Compound	Case	Method	Remark	d_min(Zr–O) [angstrom]	Distance from Zr to its farthest bonded O neighbor [angstrom]	Interatomic distance of the Zr-Cl bond (substrate to adsorbate) [angstrom]
OH-terminated m-ZrO2(-111) (4.5 bridging OH nm⁻²)	surface Zr atom (bonded to 6 O, and to Cl of the adsorbate; 1.5 Å below the adsorbate-free surface's top heavy atom) beside reacted SiH2Cl2 (split into SiH2 (on O) and 2 × Cl (on Zr)), adsorption density 0.75 nm⁻²	r2SCAN+rVV10	other products may be lower	2.00	2.57	2.52